Computed values

rhombohedral CsTlF$_3$ (space group R-3) | r²SCAN+rVV10 | atomic volume: 21.2 A^3/atom
orthorhombic MnCo$_2$B (space group Pna2$_1$) | DFT (r2SCAN) | atomic volume: 9.9 A^3/atom